Calculated properties

Er$_{11}$Co$_4$Al$_9$ (space group #65)
functional: r²SCAN
atomic volume: 20.7 Å3/atom